r²SCAN ΔSCF gives carbon incorporated on the nitrogen sublattice paired with boron incorporated on the aluminum sublattice (CN–BAl) in wurtzite aluminum nitride (charge -1, atom: Al with 3 N at 1.90 to 1.93 Å and 1 C at 1.94 Å, 1.9 Å from the defect) (remark: such values missed their lab check, which had only other elements) a core-level Al 2p binding-energy shift (relative to the perfect crystal) of -1.18 eV, an initial-state part of the Al 2p shift (relative to the perfect crystal) of -1.03 eV and a final-state (screening) part of the Al 2p shift (relative to the perfect crystal) of -0.15 eV.

PBEsol ΔSCF on r²SCAN geometries predicts that an Al atom (bonded to 4 O at 1.76 to 1.87 Å; bonded to the added O; 3.2 Å into the amorphous Al2O3 from the electrode's outer plane) at interstitial O (2.1 Å into the amorphous Al2O3 from the electrode's outer plane) in a stack of TiN(001)/a-Al2O3/TiN(001) MIM structure with 5.2 added oxygen atoms per nm² (remark: atoms' shifts narrowly missed their lab check; one small model of the interface; the stack has a lower, rebuilt form; includes a wider rearrangement of the stack; atoms move off their sites; the frozen core made Al's shifts 12% off in test molecules) has a core-level Al 2p binding-energy shift (relative to the same atom without the defect) of 0.26 eV, an initial-state part of the Al 2p shift (relative to the same atom without the defect) of 0.23 eV and a final-state (screening) part of the Al 2p shift (relative to the same atom without the defect) of 0.03 eV.

r²SCAN ΔSCF on HSE06 geometries gives an Al atom (bonded to 4 O at 1.73 to 1.96 Å; 2.2 Å from the defect's centre; 1.7 Å into the amorphous Al2O3 from the interface) at an O vacancy (charge +2; 3.3 Å into the amorphous Al2O3 from the interface) in a stack of Al2O3 on In0.5Ga0.5As(001) with cation termination (remark: atoms' shifts narrowly missed their lab check; one small model of the interface; the alloy is an ordered stand-in; the frozen core made Al's shifts 12% off in test molecules) a core-level Al 2p binding-energy shift (relative to the same atom without the defect) of 0.91 eV.

PBEsol ΔSCF on r²SCAN geometries predicts that an Al atom (bonded to 1 O at 2.01 Å and 8 Ti at 2.74 to 3.12 Å; in the electrode's outer plane) in a stack of Ti3AlC(001)/a-HfO2/Ti3AlC(001) stack (remark: atoms' shifts narrowly missed their lab check; one small model of the interface; the stack's own moments are left out; the frozen core made Al's shifts 12% off in test molecules) has a core-level Al 2p binding-energy shift (relative to the mean line inside the electrode) of 0.37 eV, an initial-state part of the Al 2p shift (relative to the mean line inside the electrode) of 0.35 eV and a final-state (screening) part of the Al 2p shift (relative to the mean line inside the electrode) of 0.02 eV.

r²SCAN ΔSCF gives As on O's site in α-Al2O3 (space group R-3c) (charge +1, atom: Al with 4 O at 1.73 to 2.21 Å and 1 As at 2.21 Å, 2.2 Å from the defect) (remark: such values missed their lab check, which had only other elements) a core-level Al 2p binding-energy shift (relative to the perfect crystal) of -0.40 eV, an initial-state part of the Al 2p shift (relative to the perfect crystal) of -0.06 eV and a final-state (screening) part of the Al 2p shift (relative to the perfect crystal) of -0.34 eV.

HSE06 ΔSCF predicts that an Al atom (bonded to 5 O at 1.83 to 1.94 Å; 3.7 Å from the defect's centre; 3.6 Å into the amorphous Al2O3 from the interface) at an O vacancy with added 2 H (charge +2; 0.1 Å into the amorphous Al2O3 from the interface) in a stack of non-crystalline Al2O3 layer over a non-crystalline InGaZn4O7 underlayer (remark: atoms' shifts narrowly missed their lab check; one small model of the interface; includes a wider rearrangement of the stack; atoms move off their sites; the frozen core made Al's shifts 12% off in test molecules) has a core-level Al 2p binding-energy shift (relative to the mean line inside the amorphous Al2O3 without the defect) of 1.58 eV.

PBEsol ΔSCF on HSE06+D3(BJ) geometries predicts that an Al atom (bonded to 4 O at 1.74 to 1.78 Å; 6.4 Å into the amorphous Al2O3 from the interface) in a stack of amorphous Al2O3 film on SnO(001) (remark: atoms' shifts narrowly missed their lab check; one small model of the interface; the frozen core made Al's shifts 12% off in test molecules) has a core-level Al 2p binding-energy shift (relative to the mean line inside the amorphous Al2O3) of -0.27 eV, an initial-state part of the Al 2p shift (relative to the mean line inside the amorphous Al2O3) of -0.29 eV and a final-state (screening) part of the Al 2p shift (relative to the mean line inside the amorphous Al2O3) of 0.02 eV.

PBEsol ΔSCF on HSE06 geometries gives an Al atom (bonded to 3 O at 1.78 to 1.83 Å and 1 Hf at 3.04 Å; 1.6 Å from the defect's centre; 0.2 Å into the amorphous HfO2 from the interface) at an O vacancy (charge 0; 1.7 Å into the amorphous HfO2 from the interface) in a stack of non-crystalline HfO2 layer over a non-crystalline Al2O3 underlayer (remark: atoms' shifts narrowly missed their lab check; one small model of the interface; the frozen core made Al's shifts 12% off in test molecules) a core-level Al 2p binding-energy shift (relative to the same atom without the defect) of -1.19 eV, an initial-state part of the Al 2p shift (relative to the same atom without the defect) of -0.57 eV and a final-state (screening) part of the Al 2p shift (relative to the same atom without the defect) of -0.62 eV.

PBEsol ΔSCF on r²SCAN geometries gives a fluorine interstitial defect paired with aluminum incorporated on the gallium sublattice (F_i–Al_Ga) in hexagonal gallium nitride (charge +1, atom: Al with 1 F at 1.79 Å and 3 N at 1.85 to 1.87 Å, part of the defect) (remark: such values missed their lab check, which had only other elements) a core-level Al 2p binding-energy shift (relative to Al on Ga's site at charge 0) of 0.98 eV.

HSE06 ΔSCF predicts that an Al atom (bonded to 5 O at 1.81 to 1.98 Å; 5.6 Å into the amorphous Al2O3 from the interface) in a stack of non-crystalline ZrO2 layer over a non-crystalline Al2O3 underlayer (remark: atoms' shifts narrowly missed their lab check; one small model of the interface; the frozen core made Al's shifts 12% off in test molecules) has a core-level Al 2p binding-energy shift (relative to the mean line inside the amorphous Al2O3) of -0.11 eV.

PBEsol ΔSCF on HSE06 geometries predicts that an Al atom (bonded to 4 N at 1.88 to 1.93 Å; 1.4 Å into the Al0.25Ga0.75N from the interface at the N face (000-1) of Al0.25Ga0.75N) in a stack of Al0.25Ga0.75N capped with SiO2 on its polar surfaces (remark: atoms' shifts narrowly missed their lab check; one small model of the interface; the frozen core made Al's shifts 12% off in test molecules) has a core-level Al 2p binding-energy shift (relative to the mean line inside the Al0.25Ga0.75N) of 0.25 eV, an initial-state part of the Al 2p shift (relative to the mean line inside the Al0.25Ga0.75N) of 0.12 eV and a final-state (screening) part of the Al 2p shift (relative to the mean line inside the Al0.25Ga0.75N) of 0.13 eV.

HSE06 ΔSCF gives an Al atom (bonded to 4 O at 1.80 to 2.14 Å and 1 C at 2.06 Å; 1.1 Å into the amorphous Al2O3 from the interface at the C face (000-1) of 4H-SiC) in a stack of Al2O3 on a 4H-SiC(0001) substrate (remark: atoms' shifts narrowly missed their lab check; one small model of the interface; the frozen core made Al's shifts 12% off in test molecules) a core-level Al 2p binding-energy shift (relative to the mean line inside the amorphous Al2O3) of -0.59 eV.

r²SCAN ΔSCF gives an indium vacancy paired with aluminum incorporated on the zinc sublattice (VIn–AlZn) in monoclinic IGZO (space group P2/m) (Ga and Zn ordered in rows, charge -2, on the In site with 6 O at 2.15 to 2.21 Å, atom: Al with 4 O at 1.75 to 1.83 Å, part of the defect) (remark: such values missed their lab check, which had only other elements) a core-level Al 2p binding-energy shift (relative to Al on Ga's site at charge 0) of -0.39 eV, an initial-state part of the Al 2p shift (relative to Al on Ga's site at charge 0) of -0.41 eV and a final-state (screening) part of the Al 2p shift (relative to Al on Ga's site at charge 0) of 0.02 eV.

HSE06 ΔSCF predicts that an Al atom (bonded to 1 H at 1.66 Å and 5 O at 1.84 to 2.23 Å; bonded to the added H; 2.0 Å into the amorphous Al2O3 from the interface) at interstitial H (charge -1; 1.5 Å into the amorphous Al2O3 from the interface) in a stack of non-crystalline Al2O3 layer over a non-crystalline SiO2 underlayer (remark: atoms' shifts narrowly missed their lab check; one small model of the interface; the frozen core made Al's shifts 12% off in test molecules) has a core-level Al 2p binding-energy shift (relative to the same atom without the defect) of -0.93 eV.

PBEsol ΔSCF on HSE06 geometries gives an Al atom (bonded to 4 O at 1.77 to 1.96 Å and 1 F at 1.78 Å; bonded to the added F; 3.3 Å into the amorphous Al2O3 from the interface) at an O vacancy with added 2 F (charge 0; 5.6 Å into the amorphous Al2O3 from the interface) in a stack of amorphous Al2O3 on amorphous InGaZnO4 (remark: atoms' shifts narrowly missed their lab check; one small model of the interface; the frozen core made Al's shifts 12% off in test molecules) a core-level Al 2p binding-energy shift (relative to the mean line inside the amorphous Al2O3 without the defect) of 0.57 eV, an initial-state part of the Al 2p shift (relative to the mean line inside the amorphous Al2O3 without the defect) of 0.51 eV and a final-state (screening) part of the Al 2p shift (relative to the mean line inside the amorphous Al2O3 without the defect) of 0.06 eV.

LAK ΔSCF on r²SCAN geometries predicts that an Al atom (bonded to 6 O at 1.88 to 2.02 Å; 3.0 Å into the amorphous Al2O3 from the electrode's outer plane) in a stack of amorphous Al2O3 film with Mo(110) top and bottom electrodes and 6.2 × 10¹⁴ cm⁻² of extra oxygen (remark: atoms' shifts narrowly missed their lab check; one small model of the interface; the stack has a lower, rebuilt form; the shift's zero is unsure by a few tenths of an eV; the frozen core made Al's shifts 12% off in test molecules) has a core-level Al 2p binding-energy shift (relative to the mean line 3 to 5.5 Å from the metal in the amorphous Al2O3) of -0.09 eV.

PBEsol ΔSCF on HSE06 geometries predicts that an Al atom (bonded to 4 As at 2.45 Å; 6.4 Å into the Al0.25Ga0.75As from the interface) in a stack of fully strained Al0.25Ga0.75As epilayer on GaAs(001) (remark: atoms' shifts narrowly missed their lab check; one small model of the interface; the alloy is an ordered stand-in; the frozen core made Al's shifts 12% off in test molecules) has a core-level Al 2p binding-energy shift (relative to the mean line inside the Al0.25Ga0.75As) of 0.00 eV, an initial-state part of the Al 2p shift (relative to the mean line inside the Al0.25Ga0.75As) of 0.00 eV and a final-state (screening) part of the Al 2p shift (relative to the mean line inside the Al0.25Ga0.75As) of 0.00 eV.

HSE06 ΔSCF gives an Al atom (bonded to 5 O at 1.79 to 1.98 Å; 0.8 Å into the amorphous Al2O3 from the interface) in a stack of non-crystalline Al2O3 layer over a non-crystalline In3GaZn2O8 underlayer (remark: atoms' shifts narrowly missed their lab check; one small model of the interface; the frozen core made Al's shifts 12% off in test molecules) a core-level Al 2p binding-energy shift (relative to the mean line inside the amorphous Al2O3) of 0.30 eV.

LAK ΔSCF on r²SCAN geometries gives an Al atom (bonded to 3 O at 1.80 to 1.91 Å, 1 W at 2.65 Å and 1 Al at 2.81 Å; 2.4 Å into the amorphous Al2O3 from the electrode's outer plane) in a stack of amorphous Al2O3 between W(110) electrodes (remark: atoms' shifts narrowly missed their lab check; one small model of the interface; the stack has a lower, rebuilt form; the shift's zero is unsure by a few tenths of an eV; the frozen core made Al's shifts 12% off in test molecules) a core-level Al 2p binding-energy shift (relative to the mean line 3 to 5.5 Å from the metal in the amorphous Al2O3) of -1.96 eV.

PBEsol ΔSCF on HSE06 geometries predicts that an Al atom (bonded to 3 O at 1.69 to 1.72 Å; 2.1 Å from the defect's centre; 4.6 Å into the amorphous Al2O3 from the interface at the Ga face (0001) of Al0.25Ga0.75N) at an O vacancy (charge +2; 4.8 Å into the amorphous Al2O3 from the interface at the Ga face (0001) of Al0.25Ga0.75N) in a stack of Al2O3-covered Al0.25Ga0.75N(0001) (remark: atoms' shifts narrowly missed their lab check; one small model of the interface; the glass has partly ordered; includes a wider rearrangement of the stack; the frozen core made Al's shifts 12% off in test molecules) has a core-level Al 2p binding-energy shift (relative to the same atom without the defect) of 1.63 eV, an initial-state part of the Al 2p shift (relative to the same atom without the defect) of 1.71 eV and a final-state (screening) part of the Al 2p shift (relative to the same atom without the defect) of -0.08 eV.

PBEsol ΔSCF on HSE06 geometries predicts that an Al atom (bonded to 4 N at 1.89 to 1.90 Å; 6.1 Å into the Al0.25Ga0.75N from the interface at the N face (000-1) of GaN) in a stack of fully strained Al0.25Ga0.75N epilayer on GaN(0001) (remark: atoms' shifts narrowly missed their lab check; one small model of the interface; the alloy is an ordered stand-in; the frozen core made Al's shifts 12% off in test molecules) has a core-level Al 2p binding-energy shift (relative to the mean line inside the Al0.25Ga0.75N) of -0.01 eV, an initial-state part of the Al 2p shift (relative to the mean line inside the Al0.25Ga0.75N) of -0.01 eV and a final-state (screening) part of the Al 2p shift (relative to the mean line inside the Al0.25Ga0.75N) of 0.00 eV.

r²SCAN ΔSCF predicts that an Al atom (bonded to 5 O at 1.73 to 2.00 Å; 4.1 Å into the amorphous Al2O3 from the electrode's outer plane) in a stack of metal-insulator-metal structure with Pt(111) electrodes and an amorphous Al2O3 dielectric (remark: atoms' shifts narrowly missed their lab check; one small model of the interface; the shift's zero is unsure by a few tenths of an eV; the frozen core made Al's shifts 12% off in test molecules) has a core-level Al 2p binding-energy shift (relative to the mean line 3 to 5.5 Å from the metal in the amorphous Al2O3) of -0.61 eV.

r²SCAN ΔSCF predicts that a hydrogen interstitial defect (H_i) in rhombohedral lanthanum aluminate (charge -1, atom: Al with 6 O at 1.90 to 1.91 Å, 4.7 Å from the defect) (remark: such values missed their lab check, which had only other elements) has a core-level Al 2p binding-energy shift (relative to the perfect crystal) of -0.07 eV, an initial-state part of the Al 2p shift (relative to the perfect crystal) of -0.06 eV and a final-state (screening) part of the Al 2p shift (relative to the perfect crystal) of -0.01 eV.